First-principles data

Within r²SCAN+D3(BJ), monoclinic HfZrTi2C2N2 (C2/m, monoclinic) (remark: doubtful: it includes the strain energy of another functional's geometry) is found to have a formation enthalpy of -1.51 eV atom⁻¹.

tetragonal Nb5Ta4Co (P4/mmm, tetragonal) was studied in PET-OMat-S (machine-learned potential), where its formation enthalpy equals 0.00 eV atom⁻¹.

PtAl3 (P63/mmc) was studied in LDA (remark: doubtful: it includes the strain energy of another functional's geometry), where its formation enthalpy equals -0.49 eV atom⁻¹.

rhombohedral CoCu2In4 (R-3m, rhombohedral) was studied in PBEsol, where its formation enthalpy equals 0.22 eV atom⁻¹.

Within SevenNet-l3i5+D3(BJ) (machine-learned potential), monoclinic In2Ga4SeS5 (Cm, monoclinic) is found to have a formation enthalpy of -0.64 eV atom⁻¹.

Within PBEsol, B4P3Sb (Amm2) is found to have a formation enthalpy of -0.11 eV atom⁻¹.

monoclinic In3Bi3Te5Se (Cm, monoclinic) was studied in r²SCAN+SOC (remark: doubtful: it includes the strain energy of another functional's geometry), where its formation enthalpy equals -0.22 eV atom⁻¹.

orthorhombic GeSi6C (Amm2, orthorhombic) was studied in HSE06 (remark: doubtful: it includes the strain energy of another functional's geometry), where its formation enthalpy equals 0.25 eV atom⁻¹.